DFT results

When V4Mo2O13 (C2/m) is calculated with r2SCAN+U, the formation energy is -2.23 eV per atom.
We ran r2SCAN meta-GGA on BaAg2S2 (P-3m1) and found that its formation energy is -1.05 eV per atom.
We ran r2SCAN meta-GGA on YPdAg (Pnma) and found that its formation energy is -0.65 eV per atom.
When AgMg2GaTe4 (I-42m) is calculated with r2SCAN meta-GGA, the formation energy is -0.69 eV per atom.
When PtSc7Hf16N16 (Fmmm) (no spin) is calculated with r2SCAN meta-GGA, the formation energy is -1.49 eV per atom.
When C15 LaNi2 (Fd-3m) is calculated with r2SCAN meta-GGA, the formation energy is -0.25 eV per atom. When LaNi2 (phase not stated) is measured, the formation enthalpy is -59.9 kJ/mol, or -0.207 eV/atom.
We ran vdW-DF-cx on RbSnF3 (R-3) and found that its formation energy is -2.55 eV per atom.
When Sr2Sn (Pnma) is calculated with HSE06+D3, the formation energy is -0.78 eV per atom.
We ran r2SCAN meta-GGA on Fe7Ni (Im-3m) and found that its formation energy is -0.05 eV per atom.
When Ti4N3 (Cmmm) is calculated with r2SCAN meta-GGA, the formation energy is -1.75 eV per atom.
When K5Br4Cl (R-3m) is calculated with r2SCAN+rVV10, the formation energy is -2.04 eV per atom.
When Mg3MnO4 (R-3m) is calculated with r2SCAN+U, the formation energy is -2.77 eV per atom.
We ran r2SCAN+rVV10 on Ge3Te2Se (P3m1) and found that its formation energy is -0.08 eV per atom.
We ran r2SCAN+rVV10 on Ag6SbF12 (R-3) and found that its formation energy is -1.60 eV per atom.
We ran r2SCAN meta-GGA on Be2GeSiN4 (I-4) and found that its formation energy is -1.06 eV per atom.
When Ti3SnO (Pm-3m) is calculated with r2SCAN meta-GGA, the formation energy is -1.27 eV per atom.